formula, case, method, remark, result
"AlInSSe2 in a single α-In2Se3-type layer with bottom-up stacking Se, Al, S, In, Se", "polar form: fourfold metal down, structure: reversed, fourfold metal up, lattice of the polar form", r²SCAN+rVV10, not checked against measurements, VBM at K relative to the vacuum level above -5.413 eV; vacuum-aligned CBM at the Gamma point (top-side vacuum reference) -3.535 eV
"ZrSSe/ZrSe2 van der Waals bilayer in AbC AbC stacking, upper ZrSSe layer with Se facing ZrSe2, S facing vacuum and Zr in between", "stacking listed bottom to top, anions in uppercase, layers strained to a common in-plane lattice constant", HSE06 on r²SCAN+rVV10 geometries, not checked against measurements, valence band maximum at the Γ point with respect to the top-surface vacuum level -6.044 eV; fraction of the VBM probability density in layer 1 from the bottom 99 %; fraction of the VBM probability density in layer 2 from the bottom 1 %; CBM energy at the M point referenced to the top-surface vacuum level -4.980 eV; proportion of the conduction-band-edge state localised in layer 1 from the bottom 69 %; proportion of the conduction-band-edge state localised in layer 2 from the bottom 31 %
an α-In2Se3-type monolayer of AlInS2Se (S-Al-Se-In-S from the bottom), "the polar form is the one with its fourfold metal below, in the reversed form with its fourfold metal above, on the polar form's lattice", PBEsol with spin-orbit coupling, not checked against measurements, valence band maximum at the Γ point with respect to the top-surface vacuum level -5.395 eV; vacuum-aligned CBM at the Gamma point (top-side vacuum reference) -4.082 eV
antiparallel bilayer of GaSe-type AlSe in AbbA BaaB stacking, "stacking listed bottom to top, anions in uppercase", rev-vdW-DF2, not checked against measurements, VBM relative to the vacuum level above -5.791 eV; conduction-band minimum (CBM) measured from the upper-surface vacuum level -4.165 eV
"heterobilayer of SnSSe over SnS2, stacked AbC AcB, with atomic planes S, Sn, Se from the bottom up in the upper layer", "stacking listed bottom to top, anions in uppercase, layers strained to a common in-plane lattice constant", HSE06 on r²SCAN+rVV10 geometries, not checked against measurements, valence band maximum at the Γ point with respect to the top-surface vacuum level -6.450 eV; fraction of the VBM probability density in layer 1 from the bottom 0.00 %; fraction of the VBM probability density in layer 2 from the bottom 100 %; CBM energy at the M point referenced to the top-surface vacuum level -4.883 eV; proportion of the conduction-band-edge state localised in layer 1 from the bottom 23 %; proportion of the conduction-band-edge state localised in layer 2 from the bottom 77 %
bilayer of PtSSe (S-Pt-Se from the bottom) on PtSSe (Se-Pt-S from the bottom) in AcB CbA stacking, "stacking listed bottom to top, anions in uppercase", optB86b-vdW, not checked against measurements, VBM relative to the vacuum level above -5.245 eV; conduction-band minimum (CBM) measured from the upper-surface vacuum level -4.448 eV
van der Waals heterostructure of monolayer ZrSe2 on polar monolayer Al2Se3 (α-In2Se3 structure), "1×1 ZrSe2 on the octahedral side of a 1×1 polar layer, the latter strained to match with its dipole pointing away from the interface", HSE06 on r²SCAN+rVV10 geometries, not checked against measurements, valence band maximum at the Γ point with respect to the top-surface vacuum level -6.204 eV; fraction of the VBM probability density in layer 1 from the bottom 0.00 %; fraction of the VBM probability density in layer 2 from the bottom 100 %; CBM energy at the M point referenced to the top-surface vacuum level -5.028 eV; proportion of the conduction-band-edge state localised in layer 1 from the bottom 5 %; proportion of the conduction-band-edge state localised in layer 2 from the bottom 95 %
heterobilayer with PtS2 on top of polar CuGaP2Se6, "polar layer strained into a √3×√3 on 1×1 coincidence cell at 30° rotation, its side without copper facing PtS2 and its dipole pointing the opposite way", optB86b-vdW, "not checked against measurements; the polarity is only the starting one, as the polar layer doesn't keep both", VBM relative to the vacuum level above -5.469 eV; conduction-band minimum (CBM) measured from the upper-surface vacuum level -4.802 eV
antiparallel CdCl2/GaSe heterobilayer with AbbA CbA stacking (CdCl2 on top), "stacking listed bottom to top, anions in uppercase, layers strained to a common in-plane lattice constant", rev-vdW-DF2 with spin-orbit coupling, not checked against measurements, valence band edge vs. the vacuum level above the top surface (at 0.25 of the way along Γ→K) -5.893 eV; fraction of the VBM probability density in layer 1 from the bottom 96 %; fraction of the VBM probability density in layer 2 from the bottom 4 %; vacuum-aligned CBM at the Gamma point (top-side vacuum reference) -4.364 eV; proportion of the conduction-band-edge state localised in layer 1 from the bottom 52 %; proportion of the conduction-band-edge state localised in layer 2 from the bottom 48 %
"AgGaP2Se6 (monolayer, CuInP2S6-type)", relaxed from a polar initial structure, r²SCAN+rVV10, not checked against measurements; it has no polar well, VBM at K relative to the vacuum level above -5.644 eV; vacuum-aligned CBM at the Gamma point (top-side vacuum reference) -4.359 eV
"BP–WSSe bilayer in AbA Ba stacking, with BP on the Se face of WSSe (S-W-Se from the bottom)", "stacking listed bottom to top, anions in uppercase, layers strained to a common in-plane lattice constant", optB86b-vdW, not checked against measurements, VBM relative to the vacuum level above -5.177 eV; conduction-band minimum (CBM) measured from the upper-surface vacuum level -4.355 eV
a bilayer of boron phosphide on MoSSe (Se-Mo-S from the bottom) in AbA Ca stacking, "sites lettered from the bottom, anions in capitals, strained to a common lattice", rev-vdW-DF2, not checked against measurements, VBM relative to the vacuum level above -5.355 eV; conduction-band minimum (CBM) measured from the upper-surface vacuum level -4.382 eV
"HfSSe/SnS2 van der Waals bilayer in AbC BcA stacking, upper HfSSe layer with Se facing SnS2, S facing vacuum and Hf in between", "stacking listed bottom to top, anions in uppercase, layers strained to a common in-plane lattice constant", r²SCAN+rVV10, not checked against measurements, valence band maximum at the Γ point with respect to the top-surface vacuum level -6.068 eV; fraction of the VBM probability density in layer 1 from the bottom 0.00 %; fraction of the VBM probability density in layer 2 from the bottom 100 %; CBM energy at the M point referenced to the top-surface vacuum level -5.155 eV; proportion of the conduction-band-edge state localised in layer 1 from the bottom 74 %; proportion of the conduction-band-edge state localised in layer 2 from the bottom 26 %
GaSe-like InTe monolayer supported on a polar α-In2Se3-like Ga2Se3 monolayer, "√3×√3 on 2×2 cells, rotated by 30°, the polar layer strained to fit, the polar layer's dipole towards GaSe-type InTe, which lies on its fourfold side", optB86b-vdW, not checked against measurements, VBM relative to the vacuum level above -4.865 eV; conduction-band minimum (CBM) measured from the upper-surface vacuum level -4.162 eV
bilayer of MoSiGeN4 (N-Si-N-Mo-N-Ge-N from the bottom) in AbBcBbA BcCaCcB stacking, "stacking listed bottom to top, anions in uppercase", rev-vdW-DF2 with spin-orbit coupling, not checked against measurements, valence band maximum at the Γ point with respect to the top-surface vacuum level -5.944 eV; fraction of the VBM probability density in layer 1 from the bottom 3 %; fraction of the VBM probability density in layer 2 from the bottom 97 %; K-valley conduction band edge E_c relative to the vacuum level on the upper side -5.023 eV; proportion of the conduction-band-edge state localised in layer 1 from the bottom 100 %; proportion of the conduction-band-edge state localised in layer 2 from the bottom 0.00 %
heterobilayer with WSe2 on top of polar CuBiP2Se6, "commensurate 2×2/1×1 heterobilayer, strain applied to the polar layer, whose dipole points at WSe2 on its Cu side", r²SCAN+rVV10, not checked against measurements, "minus the ionisation energy measured to the vacuum above, at K in the supercell's folded Brillouin zone -5.348 eV; fraction of the VBM probability density in layer 1 from the bottom 0.00 %; fraction of the VBM probability density in layer 2 from the bottom 100 %; CBM at Γ of the folded supercell Brillouin zone, referenced to the top vacuum level -4.010 eV; proportion of the conduction-band-edge state localised in layer 1 from the bottom 96 %; proportion of the conduction-band-edge state localised in layer 2 from the bottom 4 %"
a parallel bilayer of GaSe in AbbA BccB stacking, "under a vertical pressure of 8 GPa, sites lettered from the bottom, anions in capitals", rev-vdW-DF2, not checked against measurements, VBM relative to the vacuum level above -5.313 eV; conduction-band minimum (CBM) measured from the upper-surface vacuum level -4.335 eV
single quintuple layer of Ga2SSe2 in the α-In2Se3 type with Se-Ga-S-Ga-Se atomic sheets from the bottom, "relaxed from a polar start, tetrahedral metal below and octahedral metal above", HSE06 on r²SCAN+rVV10 geometries, not checked against measurements, valence band maximum at the Γ point with respect to the top-surface vacuum level -6.834 eV; CBM energy at the M point referenced to the top-surface vacuum level -4.590 eV
a bilayer of GaSe-type Ga2SSe (Se-Ga-Ga-S from the bottom) on GaSe in AbbA BaaB stacking, "sites lettered from the bottom, anions in capitals, strained to a common lattice", rev-vdW-DF2 with spin-orbit coupling, not checked against measurements, valence band edge vs. the vacuum level above the top surface (at 0.17 of the way along Γ→K) -5.975 eV; fraction of the VBM probability density in layer 1 from the bottom 47 %; fraction of the VBM probability density in layer 2 from the bottom 53 %; vacuum-aligned CBM at the Gamma point (top-side vacuum reference) -4.508 eV; proportion of the conduction-band-edge state localised in layer 1 from the bottom 30 %; proportion of the conduction-band-edge state localised in layer 2 from the bottom 70 %
R-type (parallel) bilayer GaS with the stacking sequence AbbA BccB, "strain: -2% biaxial, stacking order: bottom → top, anions: uppercase", HSE06 on r²SCAN+rVV10 geometries, not checked against measurements, valence band edge vs. the vacuum level above the top surface (at 0.20 of the way along Γ→K) -6.656 eV; fraction of the VBM probability density in layer 1 from the bottom 49 %; fraction of the VBM probability density in layer 2 from the bottom 51 %; CBM energy at the M point referenced to the top-surface vacuum level -3.610 eV; proportion of the conduction-band-edge state localised in layer 1 from the bottom 49 %; proportion of the conduction-band-edge state localised in layer 2 from the bottom 51 %
"GaInS2Se in a single α-In2Se3-type layer with bottom-up stacking S, Ga, Se, In, S", "relaxed from a polar start, tetrahedral metal below and octahedral metal above", PBEsol with spin-orbit coupling, not checked against measurements, valence band maximum at the Γ point with respect to the top-surface vacuum level -6.285 eV; vacuum-aligned CBM at the Gamma point (top-side vacuum reference) -5.981 eV
an α-In2Se3-type monolayer of Al2SeTe2 (Se-Al-Te-Al-Te from the bottom), "the polar form is the one with its fourfold metal below, in the reversed form with its fourfold metal above, on the polar form's lattice", r²SCAN+rVV10, not checked against measurements, "valence band maximum at the Γ point with respect to the top-surface vacuum level -4.345 eV; conduction band edge position E_c relative to the upper vacuum level, at 0.96 of the way from the zone center to M -3.094 eV"
a bilayer of H-MoSTe (Te-Mo-S from the bottom) on H-MoSTe (S-Mo-Te from the bottom) in AbA BcB stacking, "sites lettered from the bottom, anions in capitals", optB86b-vdW, not checked against measurements, VBM relative to the vacuum level above -6.074 eV; conduction-band minimum (CBM) measured from the upper-surface vacuum level -5.137 eV
an antiparallel bilayer of MgI2 in AbC AcB stacking, "sites lettered from the bottom, anions in capitals", DFT-LDA, not checked against measurements, VBM relative to the vacuum level above -6.432 eV; conduction-band minimum (CBM) measured from the upper-surface vacuum level -3.048 eV
a 6-layer stack of WSe2 in AbA CaC AbA BcB AbA BcB stacking, "sites lettered from the bottom, anions in capitals", optB86b-vdW, not checked against measurements, VBM relative to the vacuum level above -5.075 eV; conduction-band minimum (CBM) measured from the upper-surface vacuum level -4.024 eV
bilayer of GaSe-type Ga2SSe (S-Ga-Ga-Se from the bottom) on ZrS2 in AbC AbbA stacking, "stacking listed bottom to top, anions in uppercase, layers strained to a common in-plane lattice constant", optB86b-vdW, not checked against measurements, VBM relative to the vacuum level above -5.942 eV; conduction-band minimum (CBM) measured from the upper-surface vacuum level -5.164 eV
an antiparallel bilayer of CdI2-type ZnCl2 on GaS in AbbA BaC stacking, "sites lettered from the bottom, anions in capitals, strained to a common lattice", optB86b-vdW, not checked against measurements, VBM relative to the vacuum level above -6.342 eV; conduction-band minimum (CBM) measured from the upper-surface vacuum level -3.809 eV
parallel-stacked MgCl2 (top)/PtS2 (bottom) bilayer in the AbC AbC configuration, "stacking listed bottom to top, anions in uppercase, layers strained to a common in-plane lattice constant", rev-vdW-DF2 with spin-orbit coupling, not checked against measurements, "valence band edge vs. the vacuum level above the top surface (at 0.33 of the way along Γ→K) -6.235 eV; fraction of the VBM probability density in layer 1 from the bottom 96 %; fraction of the VBM probability density in layer 2 from the bottom 4 %; conduction band edge position E_c relative to the upper vacuum level, at 0.46 of the way from the zone center to M -4.590 eV; proportion of the conduction-band-edge state localised in layer 1 from the bottom 99 %; proportion of the conduction-band-edge state localised in layer 2 from the bottom 1 %"